First-principles data

[r2SCAN+rVV10] H-terminated Ge(111) (one H per top Ge atom) with 2.4 HCl per nm² adsorbed, 1.25 nm² supercell (remark: a rebuilt layer, which a real surface needn't reach): mean net atomic charge (Bader) of added Cl with 1 Ge neighbors = -0.57 e, average Cl–Ge bond length of added Cl bonded to 1 Ge = 2.189 Å
[r2SCAN ΔSCF on r2SCAN+rVV10 geometries] pristine monoclinic HfO2(001), C atom (bonded to 3 F and C; C-F 1.31 to 1.43 Å, C-C 1.54 Å) of intact adsorbed hexafluoroacetylacetone (enol), coverage 0.95 × 10¹⁴ cm⁻² (remark: its lab check passed, but had no case like this; the surface is metastable, as it has a lower form; at best metastable, as a reacted form is lower; a bond of the surface opens; less sure, as electrons probably drifted into a level that the hole pulls down): C 1s core-level binding energy (CLBE, from the surface's pre-adsorption vacuum level, aligned to one measured peak) = 298.17 eV
[HSE06 ΔSCF on r2SCAN+rVV10 geometries] bare β-Si3N4 (0001) surface, C atom (bonded to 3 H and N; C-N 1.44 Å; one of 2 alike) of intact adsorbed Ti(NMe2)4, coverage 0.67 × 10¹⁴ cm⁻² (remark: its lab check passed, but had no case like this; the surface is metastable, as it has a lower form; at best metastable, as a reacted form is lower): C 1s core-level binding energy (CLBE, from the surface's pre-adsorption vacuum level, aligned to one measured peak) = 292.70 eV
[LDA + Kubo-Greenwood on PBEsol geometries] cobalt aluminide (CoAl) (space group Pm-3m), anti-site disordering, LRO parameter S = 0.75 (S = 1 ordered, S = 0 random), ferromagnetic starting moments, static lattice, direction-averaged, two-current model with spin channels in parallel (remark: not checked against measurements; spin mixing could raise it; functionals differ widely on it; from only two cells): residual resistivity ρ0 = 140 μΩ-cm
[rev-vdW-DF2] bare Ir(111) substrate, ordered monolayer of the alcohol C18H38O (R-OH → RO* + ½ H2, R = octadecyl), 4.49 × 10¹⁴ molecules/cm², 2 per cell (remark: not checked against measurements): work function of the bare surface = 5.79 eV
[r2SCAN] In-Ga-Zn oxide (amorphous, 1:2:1 metal atomic ratio), Ga atom (bonded to 4 O; 3.62 Å from the defect) at an O vacancy holding two H (charge 0; as two H on metals; the missing O was bonded to 1 In, 1 Ga and 1 Zn; nearest metals Zn at 1.8 Å, Ga at 2.1 Å, In at 2.6 Å, Ga at 3.1 Å and Ga at 3.2 Å) (remark: such values missed their lab check; a learned potential made the glass): ⁷¹Ga C_Q = 15.3 MHz, EFG asymmetry parameter η = 0.30
[HSE06 ΔSCF on r2SCAN+rVV10 geometries] hydroxylated α-Al2O3(0001) slab carrying 15.3 bridging OH groups per square nanometer of surface, C atom (in C4FeO4; bonded to O and Fe; C-O 1.15 Å, C-Fe 1.79 Å; one of 2 alike) of the adsorbed product of the step Fe(CO)5 → Fe(CO)4* + CO, coverage 0.73 × 10¹⁴ cm⁻² (remark: not checked against measurements; the product may have lower forms; less sure, as electrons probably drifted into a level that the hole pulls down): core-level C 1s binding-energy shift (relative to C bonded to O and Fe in gaseous Fe(CO)5, a mean over 5 such atoms) = -2.05 eV
[r2SCAN+rVV10] monoclinic (P21/c) HfO2 with C on 3.12% of the anion sites and compensating vacancies on 3.12% of the O sites, stress-free, Hf32C2O60 cell: average transverse effective charge Z*T of Hf = 5.03 e, average transverse effective charge Z*T of C = -3.24 e, average transverse effective charge Z*T of O = -2.57 e
[PBE0-D3(BJ)//ωB97X-D3(BJ)] the gas-phase protolysis Ta(CH3)3Cl2 + CH3C(O)OH → Ta(CH3C(O)O)(CH3)3Cl + HCl (remark: the same calculation in ωB97M-V missed its lab check on transition metals' reaction enthalpies): ΔrH(298 K) = 14.0 kJ/mol
[HSE06] layer of (001)-oriented m-HfO2 with an amorphous SiO2 underlayer, O atom (bonded to 2 Si at 1.61 to 1.67 Å with an angle of 131°; 3.4 Å from the defect's centre; 2.7 Å into the amorphous SiO2 from the interface) at an O vacancy with added 2 F (charge 0; 0.1 Å into the amorphous SiO2 from the interface) in a stack (remark: one small model of the interface; atoms move off their sites): q_O (IAO, ground state) = -0.91 e
[rev-vdW-DF2] elementary step CH3CC* → CH2CC* + H* at the Si/Ti-terminated (0001) surface of Ti5Si3 (remark: the program warned about an electronic state): r(C···H) of the scissile bond in the transition structure = 1.79 Å, rigid-slab imaginary frequency at the first-order saddle point, given as a positive number = 740 1/cm, net charge on the adsorbate at the saddle point (Bader partitioning) = -2.27 e, ZPE(TS) − ZPE(reactant state) = -0.19 eV
[r2SCAN] 4H-silicon carbide, Be on the Si site adjacent to P on the C site, 4H, -1 charge state, an Si site coordinated by 4 C (1.89–1.90 Å) and an C site coordinated by 4 Si (1.89 Å) (remark: such values missed their lab check): C 1s binding-energy shift from the defect-free crystal in the initial-state approximation (average of 3 atoms 2.3 Å from the defect center) = -1.28 eV
[HSE06] hexagonal lanthana (space group P-3m1), F on the O site adjacent to N on the O site, charge -1, spin 1/2, on the O site with 6 La at a mean 2.73 Å and the O site with 4 La at a mean 2.39 Å, about Cs symmetry, nucleus: La with 6 O at 2.37 to 2.97 Å and 1 N at 2.40 Å, 3.82 Å from the atom with the most spin (remark: hardly checked against measurements for such a metal; this charge is never the stable one; the defect's images may have set the spin's place; the orbital term is left out, and may be large; the isotropic part lacks core polarization): eigenvalue of the ¹³⁹La hyperfine interaction tensor with the smallest absolute value = 4.07 MHz, principal ¹³⁹La hyperfine coupling of second-largest magnitude = -12.1 MHz, largest-magnitude principal value of the ¹³⁹La hyperfine tensor = -13.8 MHz
[optB88-vdW//rev-vdW-DF2] the reaction Rh(CH2CHCH2)(CO)2* → Rh(CH2CHCH2)(CO)* + CO* on Si-terminated MnP-type RhSi(011) (axes b < a < c) precovered with 3.8 CH2CHCH2 per nm², 1.58 nm² cell (remark: the same calculation in rev-vdW-DF2 missed its lab check on clean surfaces' barriers; the layer has a lower arrangement that the search missed; the layer rearranges into a higher form than its reference, and a lower one may exist; the clean surface's value is doubtful): TS energy shift, covered minus clean surface, gas-referenced = 1.03 eV
[HSE06 on r2SCAN geometries] 4H-SiC (P63mc) doped with cadmium to 3.0×10²¹ cm⁻³ (6.25% of the silicon sites), periodic supercell, dopant charge state q = 0, h site next to 4 C, undoped r2SCAN cell parameters, site point group 3m, SOC not included (remark: not checked against measurements; another form is close in energy, and other methods may prefer it): total spin moment per impurity = 0.22 μB, spin magnetic moment at the Cd site = 0.03 μB, magnetic moment on the atoms neighboring Cd = 0.09 μB
[HSE06 on r2SCAN+rVV10 geometries] single layer of SnS-type PbSnSSe with Sn and S in the upper sublayer and Pb and Se in the lower sublayer, coherent polarization reversal at fixed lattice (remark: not checked against measurements; not at this method's own saddle): switching energy barrier = 62.98 meV per 4-atom cell
[LAK on r2SCAN geometries] In-Ga-Zn oxide (amorphous, 2:1:2 metal atomic ratio), Ga atom (with a share of the trapped electrons; neighbours O at 1.86, 1.89 and 1.94 Å; nearest metal In at 2.69 Å; 1.48 Å from the defect) at an O vacancy with one H 3.2 Å away (charge -1; as H on metal; the missing O was bonded to 1 In, 1 Ga and 2 Zn; the metals nearest to the vacant site are Ga at 1.5 Å, In at 1.9 Å, Zn at 2.2 Å, In at 3.0 Å and In at 3.6 Å) (remark: such values missed their lab check; a learned potential made the glass; metals trap two of the electrons, and in HSE06 such forms are almost never as stable as charge +1; the sign means little, as η is near 1): ⁷¹Ga C_Q = -16.8 MHz, EFG asymmetry parameter η = 0.83
[rev-vdW-DF2] hydroxylated (101) face of α-cristobalite SiO2 with 4.9 OH nm⁻² present as single silanols, band of the O-H stretch of weakly hydrogen-bonded OH bonded to Si (one mode per cell) at the reacting site after the step O-HfCl3* + MeNH2 → O-HfCl2(NHMe)* + HCl (earlier: HfCl4 binds at O-H and loses Cl as HCl), 1.6 nm² surface cell (remark: not checked against measurements; the product may have lower forms): IR intensity per cell with the field normal to the surface = 71 km/mol
[RPBE//r2SCAN+rVV10] Si0.5Ge0.5(100)-2×1 with one H saturating the dangling bond of each dimer atom, etch step (*Si)Ge(OH)3 + H2O(g) + H2O(g) → *SiH + Ge(OH)4(g) + H2O(g) (H2O breaking the last Ge-Si back bond, with a second H2O as the proton's relay; once the site has reacted with 2 H2O), at the Ge atom initially coordinated to three O at 1.78, 1.79 and 1.80 Å and one Si at 2.39 Å, breaking the 2.39 Å bond, 1.22 nm² supercell (remark: not checked against measurements; one random arrangement of the alloy): co-adsorption energy of the two reactant molecules (negative if bound) = -0.49 eV
[HSE06 ΔSCF on r2SCAN+rVV10 geometries] bare zinc-blende ZnS(110), surface S atom (bonded to 3 O of the adsorbate; 1.1 Å above the adsorbate-free surface's top heavy atom) beside reacted O3 (split into 3 × O (on S and Zn)), coverage 0.82 per nm² (remark: its lab check passed, but had no case like this; other products may be lower): S 2p3/2 core-level binding energy (CLBE, from the surface's pre-adsorption vacuum level, aligned to one measured peak) = 172.29 eV, S 2p3/2 relative binding energy (substrate line set to zero) = 5.24 eV
[LAK on r2SCAN geometries] F-43m ZnTe with [Br_Te] = 1.1×10²¹ cm⁻³ (6.25% of Te sites), periodically repeated neutral impurity, at the pure host's r2SCAN+rVV10 lattice constants, SOC not included (remark: not checked against measurements): fraction of spectral weight remaining in the unfolded band at the Fermi surface (FS) = 58 %, relative Br weight in the band's Fermi-surface states = 5.6 %, percentage contribution of the replaced atom to the undoped band at the Fermi level = 2.8 %
[RPBE on rescaled r2SCAN geometries] Cu (space group Fm-3m), cleavage through a sheet of interstitial B in the (100) plane, 3.92 B per nm² or 1 per 4 primitive cells of the plane, neutral cell, cut between atomic planes 1.79 Å apart (remark: not checked against measurements): change in relaxed work of separation per B atom (bulk-to-surface segregation energy, negative if embrittling) = -0.60 eV, change in relaxed work of separation ΔW_sep/W_sep,0 relative to the pure crystal = -14.4 %, ideal work of separation to form two relaxed surfaces = 2.13 J m-2
[r2SCAN+rVV10] (Ca, Ti) co-doped layered hexagonal AlN with 8.33% Ca and 8.33% Ti on the cation sites, layers held flat, εxx = εyy = +1% referred to the wurtzite phase's (0001) plane, one SQS realization, Al40Ca4Ti4N48: cell volume normalized per cation site = 19.75 Å3, axial ratio = 1.377, average in-plane stress (positive = tensile, negative = compressive) = -23.3 GPa
[CCSD(T)//ωB97X-D3(BJ)] gas-phase dissociative attachment (e + SnF4(CO) → F + SnF3(CO)⁻, anion made up of weakly associated fragments) (remark: not checked against measurements): thermochemical threshold at 0 K = 0.59 eV
[rev-vdW-DF2] AlH2(acac) adsorbed on Al/Ru-terminated RuAl(110), acac: acetylacetonate: longest Al–H bond in the adsorbed species = 1.99 Å
[LAK on r2SCAN geometries] amorphous indium zinc oxide with an atomic In:Zn ratio of 2:1, Zn atom (neighbours O at 1.96, 2.00 and 2.03 Å; H at 1.64 Å; nearest metal Zn at 2.92 Å; 1.64 Å from the defect) at two interstitial H from a split H2 (charge 0; as one H on metal and a hydroxyl; the metals nearest to either H are Zn at 1.6 Å, Zn at 1.7 Å, In at 2.6 Å, Zn at 2.6 Å and In at 2.6 Å) (remark: such values missed their lab check; a learned potential made the glass): C_Q(⁶⁷Zn) = -15.8 MHz, EFG asymmetry parameter η = 0.43
[r2SCAN on HSE06 geometries] zinc-blende gallium(III) arsenide, As-on-Ga antisite defect adjacent to O on the As site, q = 0, S = 1/2, approximately C_3v symmetry (remark: this charge is never the stable one; the cell is far too small for this state): combined contribution of all arsenic atoms to the net spin magnetisation = 0.47 electrons, combined contribution of all gallium atoms to the net spin magnetisation = 0.50 electrons, combined contribution of all oxygen atoms to the net spin magnetisation = 0.04 electrons
[HSE06] beta-gallium(III) oxide, Mg on the Ga site adjacent to Mg on the Ga site, charge +1, spin 3/2, on the Ga site with 6 O at a mean 2.00 Å and the Ga site with 6 O at a mean 2.00 Å, about C1 symmetry, nucleus: Mg with 6 O at 1.97 to 2.15 Å, part of the defect, 2.15 Å from the atom with the most spin (remark: the isotropic part lacks core polarization): ²⁵Mg HFC principal component Aii (smallest in magnitude) = 1.16 MHz, ²⁵Mg HFC principal component Aii (middle in magnitude) = 1.26 MHz, largest-magnitude principal value of the ²⁵Mg hyperfine tensor = 1.45 MHz
[RPBE//r2SCAN+rVV10] H-passivated InN(0001), except at the reaction site, reaction C2H5* → H* + C2H4(g) (β-hydride elimination; the group's β H atom goes to the In atom that bore the alkyl) at two neighbouring top atoms (In-C2H5 and In-H), H on 3 of every 4 surface atoms, 1.30 nm² slab cell (remark: not checked against measurements): reaction energy to the separated products = 0.87 eV, reaction energy to the adsorbed products, before desorption = 0.79 eV, energy required to desorb the gaseous product = 0.08 eV
[transition-state theory on PBEsol] single Ru adatom at an A step (square microfacet) of Ru(0001) whose edge carries Ni in every third site (remark: the same calculation in r2SCAN+rVV10 missed its lab check on barriers; functionals disagree on its spin; the added element's arrangement is assumed): hopping rate per path along the step edge, at its foot, at 25 °C = 1.1e-14 s⁻¹, hopping rate per path along the step edge, at its foot, at 100 °C = 2.9e-09 s⁻¹, hopping rate per path along the step edge, at its foot, at 250 °C = 0.0042 s⁻¹, hopping rate per path along the step edge, at its foot, at 400 °C = 11 s⁻¹
[PBEsol ΔSCF on r2SCAN+rVV10 geometries] Si(111), with one CH3 on each top Si atom, O atom (in HO2Ru; bonded to Ru) of reacted RuO4 (split into HORu (with H from the slab, on C) and 3 × O (on Si)), coverage 0.87 per nm² (remark: not checked against measurements; other products may be lower; less sure, as electrons probably drifted into a level that the hole pulls down): O 1s binding energy shift relative to O bonded to Ru in gas-phase RuO4 = -5.48 eV
[PBEsol on r2SCAN geometries] zirconium monocarbide (ZrC) (space group Fm-3m), Ta impurity, chemical potentials bounded by the elemental phases or spontaneous vacancy formation, competing compounds not considered (remark: the same calculation in r2SCAN missed its lab check; this route is in doubt): Q (V_Zr mechanism, equilibrium, Zr-rich, from the most stable site) = 12.83 eV, equilibrium activation energy for diffusion by the Zr vacancy mechanism, relative to its most stable site (C-rich limit) = 11.86 eV